Simulation summary

InGa2SbAs2 [P3m1], (11-20) surface, 10.7 Å film / r2SCAN meta-GGA / ionization energy: 5.01 eV
BSb, sheet / DFT (PBE) / ionization energy: 4.51 eV